## Sn4GaAg3Ba2 [No. 115], In_Ag defect (4-fold site), substitution level 1/12
HSE06 hybrid DFT results
substitutional energy: -0.33 eV

## SnCu2Te3 [No. 8], Zn_Cu defect, substitution level 1/10
HSE06 hybrid DFT results
remark: doubtful: it includes the strain energy of another functional's geometry
substitutional energy: -0.03 eV

## Ag2Ti [No. 191], In_Ag defect, substitution level 1/18
PET-OMat-S (machine-learned potential) results
substitutional energy: -0.37 eV

## infinite-layer CuCaO2, Se_O defect, substitution level 1/16
r2SCAN meta-GGA results
substitutional energy: 4.43 eV

## K2TlGaF6 [R-3], H substituting for F, 1 in 18
SevenNet-l3i5 (machine-learned potential) results
substitutional energy: 4.28 eV

## Bi2CaO4 [No. 12], Zr_Bi defect, substitution level 1/8
HSE06 hybrid DFT results
remark: doubtful: it includes the strain energy of another functional's geometry
substitutional energy: -4.66 eV

## MoWSeTe3 [No. 25], Br_Te defect (site 1 of 3), substitution level 1/12
r2SCAN meta-GGA results
remark: doubtful: it includes the strain energy of another functional's geometry
substitutional energy: 0.63 eV

## AlAu [No. 63], Ga_Al defect, substitution level 1/12
HSE06 hybrid DFT results
substitutional energy: 0.43 eV

## GaNi4Sc2Ge3 [No. 115], Zn_Ga defect, substitution level 1/4
r2SCAN meta-GGA results
substitutional energy: 0.45 eV

## PtCoGe2 [No. 11], Au_Co defect, substitution level 1/8
HSE06 hybrid DFT results
substitutional energy: 0.84 eV

## MoSnO4 [No. 109], Ta_Mo defect, substitution level 1/4
r2SCAN+D3(BJ) results
remark: not the ground state; doubtful: it includes the strain energy of another functional's geometry
substitutional energy: -3.09 eV

## Ni2B [I4/mcm], Na substituting for Ni, 1 in 16
DFT (PBEsol) results
substitutional energy: 3.08 eV

## Cu3Au-type Ir3Nb, Mo_Ir defect, substitution level 1/24
r2SCAN+SOC results
substitutional energy: 1.04 eV

## Au2Pt7Sr3 [No. 12], Cd_Au defect, substitution level 1/6
vdW-DF-cx results
remark: doubtful: it includes the strain energy of another functional's geometry
substitutional energy: -0.14 eV

## γ-CuTi-type AgTi, vanadium-on-Ti substitution, substitution level 1/16
r2SCAN-L results
remark: doubtful: it includes the strain energy of another functional's geometry
substitutional energy: 0.71 eV

## Zn3Pt2Sc [No. 191], Hf_Sc defect, substitution level 1/6
DFT (PBEsol) results
substitutional energy: 0.46 eV